Computed values

O vacancy with 2 added H atoms near the amorphous Al₂O₃/amorphous InGa₃Zn₂O₈ interface, 4.9 Å into the amorphous InGa3Zn2O8 from interface 1 by DFT-r2SCAN (remark: one site in one model; a lower structure may be missing; the passivant doesn't stay bonded at the defect; a nearby site is lower; a lower state of another sort isn't counted; includes a wider rearrangement of the stack; an unsure charge correction; not checked against measurements) => dissociation energy into 2 separate interstitial H atoms 5.5 Å into amorphous InGa₃Zn₂O₈ (positive if bound), Fermi level at the valence band maximum of amorphous InGa₃Zn₂O₈ -0.44 eV, E_bind (>0 if bound) with respect to 2 separate H_i at 5.5 Å inside a-InGa₃Zn₂O₈, EF at the a-InGa₃Zn₂O₈ mid-gap -0.44 eV, binding energy of 2 H atoms relative to separate interstitials 5.5 Å into amorphous InGa₃Zn₂O₈ (positive if bound), Fermi level at the amorphous InGa₃Zn₂O₈ conduction-band edge -0.44 eV